Simulation summary

Formula	Space group	Theory	Total magnetic moment per atom [μB/atom]
MgZr₆Cd	P4/mmm	r2SCAN+rVV10	0.0
Li₄CrReO₆	C2	r2SCAN+rVV10	0.0
Ba₃Hf₂ZrO₉	P-3m1	DFT-HSE06	0.0
Hf₄Sb₂H	I4mm	DFT-r2SCAN	0.0
Nb₅SiB₃	I4/mcm	DFT-PBE	0.0
Na₂PtSe₂	Cmc2₁	rev-vdW-DF2	0.0
Rb₂NaAgBr₆	I4/m	r2SCAN+rVV10	0.0
CsRbHfO3	P21/m	DFT-r2SCAN	0.0
NaEu₂O₃	Immm	DFT-r2SCAN	2.2
Pd4Sn7Bi	P-43m	DFT-r2SCAN	0.0
Y₆C₂I₇	C2/m	r2SCAN+rVV10	0.0
Zr₂Cu₃Be₁₄	R3m	DFT-r2SCAN	0.0
Pt₈Pb	I4/mmm	DFT-r2SCAN	0.0
PtCdPb	Pnma	DFT-r2SCAN	0.0
Li₂Fe₃RuO₈	Cc	DFT-HSE06	0.0
La₃RhPtAu₄	Amm2	DFT-r2SCAN	0.0